HSE06 gives a carbon-for-oxygen substitution in alpha-alumina (charge +3, spin 1/2, about C1 symmetry, nucleus: O with 1 C at 1.43 Å and 3 Al at 1.95 to 2.07 Å, 1.43 Å from the atom with the most spin) a PAW-sphere p spin population of the atom of 0.045 electrons.

HSE06 gives the complex formed by a boron-for-silicon substitution and a carbon-for-oxygen substitution in alpha-quartz silica (P3_221, #154) (charge -1, spin 1, about C1 symmetry, nucleus: O with 2 Si at 1.60 to 1.63 Å, 2.78 Å from the atom with the most spin) a PAW-sphere p spin population of the atom of 0.019 electrons.

HSE06 gives an aluminum-for-hafnium substitution in ferroelectric orthorhombic hafnium oxide (charge +1, spin 1, about C1 symmetry, nucleus: O with 3 Hf at 2.02 to 2.20 Å, 2.65 Å from the atom with the most spin) (remark: a lower, rearranged state exists; the electron may be partly the host's own) a PAW-sphere p spin population of the atom of 0.050 electrons.

HSE06 gives interstitial N in beta-Si3N4 (P63/m) (charge +2, spin 1/2, about Cs symmetry, nucleus: N with 1 N at 1.17 Å and 2 Si at 1.94 Å, part of the defect, 1.17 Å from the atom with the most spin) a PAW-sphere p spin population of the atom of 0.063 electrons.